Simulation summary

Crystal  Symmetry  System  Functional  Result
stannite Ag2CdGeSe4  -  mobile electrons  HSE06 + spin-orbit coupling  largest ratio of power factor to scattering time at 300 K 1.2 ×10¹⁰ W/(m K² s); largest ratio of power factor to scattering time at 600 K 3.4 ×10¹⁰ W/(m K² s); largest ratio of power factor to scattering time at 900 K 6.2 ×10¹⁰ W/(m K² s)
LiIrF6  R-3  -  r²SCAN  E_f -2.09 eV/atom